Ga vacancy with added H near the interface of amorphous SiO2 on amorphous InGaZnO4 (model 2), in the amorphous InGaZnO<sub>4</sub>, 2.4 Å away from interface 1 by HSE06 (remark: one site in one model; includes a wider rearrangement of the stack; the defect moves or rebonds away from this site; not checked against measurements) → hydrogen binding energy (positive when bound, relative to the free atom) for a charge-conserving reaction at q = +1 3.78 eV
isolated Mo adatom on W(110) whose top layer contains Ge at a fraction of 1/4 by PBEsol (remark: the same calculation in r2SCAN+rVV10 missed its lab check on metal adatoms; the adatom is metastable, as it's lower once it enters or rearranges the surface; the added element's arrangement is assumed) → adsorption energy relative to the free atom (negative = bound) -5.406 eV
gaseous TeO, name: tellurium monoxide by CCSD(T)//ωB97X-D3(BJ) (remark: not checked against measurements) → vertical ionization energy 9.07 eV, adiabatic ionization potential 9.15 eV, vertical EA 1.56 eV, vertical photodetachment energy of the anion 1.71 eV
the reaction AlClF* → AlCl* + F* on Al/Ir-terminated IrAl(110) by harmonic transition-state theory on optB88-vdW//rev-vdW-DF2 (remark: the same calculation in rev-vdW-DF2 missed its lab check on barriers) → log10 of the rate constant of the forward reaction in s⁻¹ at 200 °C 2.0, log10 of the rate constant of the forward reaction in s⁻¹ at 300 °C 3.9, log10 of the rate constant of the forward reaction in s⁻¹ at 400 °C 5.2, log10(k<sub>rev</sub>/s⁻¹) at 300 °C, per site at unit coverages 10.3
reaction ClOF(g) → ClF(g) + O(g) by CCSD(T)//ωB97X-D3(BJ) (remark: not checked against measurements) → bond dissociation energy D_0 1.62 eV
initially bare amorphous InGaZnO4, after adsorbing 7.7 HF per nm², 1.16 nm² cell by r2SCAN+rVV10 (remark: a rebuilt layer, which a real surface needn't reach; from a provisional projection; one patch of a glass that a learned potential made) → mean ICOHP in the starting surface of the gallium–oxygen back bonds that remain intact, surface Ga subsequently bonded to 2 added F -5.70 eV, bond-averaged ICOHP for intact back bonds from surface Ga with 2 added F to neighboring O, after modification -5.30 eV
bare copper(111), H2 adsorbed on a full inhibitor layer of acetic acid (bound by AcOH → C2H3O2* + ½ H2; 6.7 per nm²), 1.48 nm² surface unit cell, gas-phase pressure of 10 Pa by transition-state theory on optB88-vdW//r2SCAN+rVV10 (remark: r2SCAN+rVV10 missed its lab check on layers' densities and losses) → log10 of the equilibrium fractional coverage by the intact molecule at 250 °C, ignoring reactions -9.4
one Ta atom on free-standing pristine monolayer 1T-SnS2 by RPBE on r2SCAN+rVV10 geometries (remark: not checked against measurements; may not be converged; a lower state that displaces an atom of the sheet isn't counted) → penetration barrier through the sheet from the most stable site 3.73 eV